{"compound": "CaAg₁₀Al₂ intermetallic", "space_group": "#69", "system": "(012) facet", "method": "r2SCAN", "surface energy [J/m²]": 1.02}